DFT results

Task: estimate the ωB97M-V//ωB97X-D3(BJ) result for the gas-phase dissociation of the weakly bound complex CF3CH2OH⁻ into CF3CHOH and H⁻ (parent molecule: 2,2,2-trifluoroethanol) (remark: not checked against measurements; the ion is at best metastable).
Answer: energy of dissociation at 0 K 2.96 eV